DFT results

amorphous InGaZnO4, In atom (neighbours O at 2.14, 2.15, 2.16, 2.17, 2.23 and 2.35 Å; nearest metal In at 2.96 Å; 5.13 Å from the defect) at an O vacancy (charge +1; the missing O was bonded to 1 In, 1 Ga and 2 Zn; nearest metals Ga at 1.9 Å, Zn at 2.2 Å, Zn at 2.3 Å, In at 2.5 Å and Zn at 3.3 Å); LAK on r2SCAN geometries (remark: a learned potential made the glass; it may ionize in a larger cell; this form is never the stable one in HSE06); atomic s spin population ρ_s in the PAW sphere: 0.005 electrons; atomic p spin population (PAW sphere): 0.002 electrons; d spin density integrated over the atom's PAW sphere: 0.001 electrons